DFT results

Crystal  Symmetry  Functional  Result  experiment
Sc₂Rh₄ZnIn  R3̄m, No. 166  r2SCAN meta-GGA  unscreened plasma energy of free electrons 4.26 eV; least unscreened plasma energy over polarisations 4.19 eV; lowest plasmon 13.22 eV; plasmonic quality −ε1/ε2 at 633 nm 0.41; sunlight absorbed by an opaque piece 43 %; daylight through a 10 nm film 34 %  -
La₂Rh₃Sb₂  I2₁3, No. 199  r2SCAN meta-GGA  unscreened plasma energy of free electrons 1.51 eV; lowest plasmon 12.41 eV; sunlight absorbed by an opaque piece 50 %; daylight through a 10 nm film 33 %; mean interband ε2 from 800 to 2500 nm 31  -
Sr₂IrZn₂  C2/m, No. 12  r2SCAN meta-GGA  unscreened plasma energy of free electrons 3.23 eV; least unscreened plasma energy over polarisations 2.94 eV; lowest plasmon 6.31 eV; plasmonic quality −ε1/ε2 at 633 nm 0.06; sunlight absorbed by an opaque piece 46 %; daylight through a 10 nm film 34 %  -
MgPt2Au  I4/mmm  r2SCAN meta-GGA  unscreened plasma energy of free electrons 5.94 eV; plasmonic quality −ε1/ε2 at 633 nm 0.45; sunlight absorbed by an opaque piece 35 %; daylight through a 10 nm film 28 %; width of hyperbolic range 0.00 eV; mean interband ε2 from 800 to 2500 nm 36  -
Nb  Im-3m  r2SCAN meta-GGA  unscreened plasma energy of free electrons 9.25 eV; lowest plasmon 10.65 eV; plasmonic quality −ε1/ε2 at 633 nm 0.09; sunlight absorbed by an opaque piece 31 %; daylight through a 10 nm film 22 %; mean interband ε2 from 800 to 2500 nm 7.9  plasma energy 7.91 eV (from infrared Drude fit, optical)
Y₃Pd₂Al₄  C2/m, No. 12  r2SCAN meta-GGA  unscreened plasma energy of free electrons 2.86 eV; least unscreened plasma energy over polarisations 2.24 eV; lowest plasmon 13.39 eV; plasmonic quality −ε1/ε2 at 633 nm 0.46; sunlight absorbed by an opaque piece 40 %; daylight through a 10 nm film 34 %  -
CaMg₃Ga  P2₁/m, No. 11  r2SCAN meta-GGA  unscreened plasma energy of free electrons 4.06 eV; least unscreened plasma energy over polarisations 3.62 eV; lowest plasmon 11.33 eV; plasmonic quality −ε1/ε2 at 633 nm 0.33; sunlight absorbed by an opaque piece 32 %; daylight through a 10 nm film 19 %  -
C15 ZrMo₂  Fd3̄m, No. 227  r2SCAN meta-GGA  unscreened plasma energy of free electrons 5.08 eV; lowest plasmon 10.47 eV; sunlight absorbed by an opaque piece 36 %; daylight through a 10 nm film 11 %; mean interband ε2 from 800 to 2500 nm 39  -
Mg₂Rh₂Si  P4/mbm, No. 127  r2SCAN meta-GGA  unscreened plasma energy of free electrons 4.90 eV; least unscreened plasma energy over polarisations 3.78 eV; lowest plasmon 9.22 eV; sunlight absorbed by an opaque piece 47 %; daylight through a 10 nm film 31 %; width of hyperbolic range 0.51 eV  -
CaPtAs  I4₁md, No. 109  r2SCAN meta-GGA  unscreened plasma energy of free electrons 3.82 eV; least unscreened plasma energy over polarisations 3.45 eV; lowest plasmon 14.30 eV; sunlight absorbed by an opaque piece 52 %; daylight through a 10 nm film 35 %; width of hyperbolic range 0.00 eV  -
SrNi4In  F-43m  r2SCAN meta-GGA  unscreened plasma energy of free electrons 3.10 eV; lowest plasmon 9.46 eV; plasmonic quality −ε1/ε2 at 633 nm 0.82; sunlight absorbed by an opaque piece 37 %; daylight through a 10 nm film 37 %; mean interband ε2 from 800 to 2500 nm 52  -
YScZn₂  Fm3̄m, No. 225  r2SCAN meta-GGA  unscreened plasma energy of free electrons 4.20 eV; lowest plasmon 4.89 eV; width of clear window above plasmon 0.00 eV; plasmonic quality −ε1/ε2 at 633 nm 0.09; sunlight absorbed by an opaque piece 48 %; daylight through a 10 nm film 33 %  -
Sr₂Ag₃Ga₂  Cmcm, No. 63  r2SCAN meta-GGA  unscreened plasma energy of free electrons 3.58 eV; least unscreened plasma energy over polarisations 2.97 eV; lowest plasmon 10.73 eV; plasmonic quality −ε1/ε2 at 633 nm 0.31; sunlight absorbed by an opaque piece 36 %; daylight through a 10 nm film 31 %  -
NdTiGe  P4/nmm  r2SCAN meta-GGA  unscreened plasma energy of free electrons 2.89 eV; least unscreened plasma energy over polarisations 2.37 eV; lowest plasmon 14.82 eV; sunlight absorbed by an opaque piece 54 %; daylight through a 10 nm film 25 %; width of hyperbolic range 0.00 eV  -
ZrAl  P4/mmm, No. 123  r2SCAN meta-GGA  unscreened plasma energy of free electrons 5.45 eV; least unscreened plasma energy over polarisations 4.76 eV; lowest plasmon 16.27 eV; sunlight absorbed by an opaque piece 44 %; daylight through a 10 nm film 28 %; width of hyperbolic range 0.00 eV  -
ZrTiCo₂  Fm3̄m, No. 225  r2SCAN meta-GGA  unscreened plasma energy of free electrons 4.60 eV; lowest plasmon 15.31 eV; sunlight absorbed by an opaque piece 48 %; daylight through a 10 nm film 23 %; mean interband ε2 from 800 to 2500 nm 17  -
Hf₂MoRu  P4/mmm, No. 123  r2SCAN meta-GGA  unscreened plasma energy of free electrons 6.55 eV; least unscreened plasma energy over polarisations 6.28 eV; lowest plasmon 11.75 eV; sunlight absorbed by an opaque piece 38 %; daylight through a 10 nm film 22 %; width of hyperbolic range 0.00 eV  -
Ta₂Nb₅Ga  I4/mmm, No. 139  r2SCAN meta-GGA  unscreened plasma energy of free electrons 4.40 eV; least unscreened plasma energy over polarisations 3.78 eV; lowest plasmon 20.71 eV; plasmonic quality −ε1/ε2 at 633 nm 0.51; sunlight absorbed by an opaque piece 34 %; daylight through a 10 nm film 22 %  -
Sr₂PdCu₄Ga₃  P4̄m2, No. 115  r2SCAN meta-GGA  unscreened plasma energy of free electrons 5.13 eV; least unscreened plasma energy over polarisations 3.95 eV; lowest plasmon 12.12 eV; plasmonic quality −ε1/ε2 at 633 nm 0.76; sunlight absorbed by an opaque piece 29 %; daylight through a 10 nm film 34 %  -
TaRuRh₂  P4/mmm, No. 123  r2SCAN meta-GGA  unscreened plasma energy of free electrons 6.23 eV; least unscreened plasma energy over polarisations 5.96 eV; lowest plasmon 10.14 eV; sunlight absorbed by an opaque piece 37 %; daylight through a 10 nm film 11 %; width of hyperbolic range 0.00 eV  -
Y₂CoAl₄Si₂  I4/mmm, No. 139  r2SCAN meta-GGA  unscreened plasma energy of free electrons 3.13 eV; least unscreened plasma energy over polarisations 1.67 eV; lowest plasmon 15.94 eV; sunlight absorbed by an opaque piece 51 %; daylight through a 10 nm film 27 %; width of hyperbolic range 0.13 eV  -
Mo₅Rh₆Pd  Immm, No. 71  r2SCAN meta-GGA  unscreened plasma energy of free electrons 3.96 eV; least unscreened plasma energy over polarisations 3.12 eV; lowest plasmon 9.91 eV; plasmonic quality −ε1/ε2 at 633 nm 0.27; sunlight absorbed by an opaque piece 28 %; daylight through a 10 nm film 9 %  -
Cu₂Au₄AlSb  R3̄m, No. 166  r2SCAN meta-GGA  unscreened plasma energy of free electrons 6.51 eV; least unscreened plasma energy over polarisations 6.40 eV; lowest plasmon 11.82 eV; plasmonic quality −ε1/ε2 at 633 nm 1.2; sunlight absorbed by an opaque piece 25 %; daylight through a 10 nm film 28 %  -
CaAu₆In₅  C2/m, No. 12  r2SCAN meta-GGA  unscreened plasma energy of free electrons 5.33 eV; least unscreened plasma energy over polarisations 3.93 eV; lowest plasmon 10.81 eV; plasmonic quality −ε1/ε2 at 633 nm 1.1; sunlight absorbed by an opaque piece 23 %; daylight through a 10 nm film 23 %  -
Au₄InBi  F4̄3m, No. 216  r2SCAN meta-GGA  unscreened plasma energy of free electrons 4.75 eV; lowest plasmon 11.73 eV; sunlight absorbed by an opaque piece 37 %; daylight through a 10 nm film 22 %; mean interband ε2 from 800 to 2500 nm 46  -
ZrZn₂Al₅  I4/mmm, No. 139  r2SCAN meta-GGA  unscreened plasma energy of free electrons 4.94 eV; least unscreened plasma energy over polarisations 4.60 eV; lowest plasmon 15.98 eV; plasmonic quality −ε1/ε2 at 633 nm 0.40; sunlight absorbed by an opaque piece 31 %; daylight through a 10 nm film 16 %  -
Mg  Im3̄m, No. 229  r2SCAN meta-GGA  unscreened plasma energy of free electrons 8.26 eV; lowest plasmon 10.90 eV; plasmonic quality −ε1/ε2 at 633 nm 4.1; sunlight absorbed by an opaque piece 9 %; daylight through a 10 nm film 26 %; mean interband ε2 from 800 to 2500 nm 59  -
Ba2Au3Sn6  P-62m  r2SCAN meta-GGA  unscreened plasma energy of free electrons 3.24 eV; least unscreened plasma energy over polarisations 2.90 eV; lowest plasmon 11.64 eV; plasmonic quality −ε1/ε2 at 633 nm 0.13; sunlight absorbed by an opaque piece 40 %; daylight through a 10 nm film 21 %  -
CuNiCo₄Se₈  F4̄3m, No. 216  r2SCAN meta-GGA  unscreened plasma energy of free electrons 2.70 eV; lowest plasmon 20.80 eV; sunlight absorbed by an opaque piece 51 %; daylight through a 10 nm film 27 %; mean interband ε2 from 800 to 2500 nm 21  -
AgPtTe₄  C2/m, No. 12  r²SCAN+rVV10  unscreened plasma energy of free electrons 4.43 eV; least unscreened plasma energy over polarisations 3.90 eV; lowest plasmon 17.66 eV; plasmonic quality −ε1/ε2 at 633 nm 0.74; sunlight absorbed by an opaque piece 30 %; daylight through a 10 nm film 22 %  -
Na₂AuSb₂  C2/m, No. 12  r²SCAN+rVV10  unscreened plasma energy of free electrons 3.12 eV; least unscreened plasma energy over polarisations 2.34 eV; lowest plasmon 12.43 eV; sunlight absorbed by an opaque piece 59 %; daylight through a 10 nm film 34 %; width of hyperbolic range 0.03 eV  -
Ti₅C₄O  R3̄m, No. 166  r2SCAN meta-GGA  unscreened plasma energy of free electrons 3.84 eV; least unscreened plasma energy over polarisations 3.57 eV; lowest plasmon 12.11 eV; sunlight absorbed by an opaque piece 51 %; daylight through a 10 nm film 28 %; width of hyperbolic range 0.00 eV  -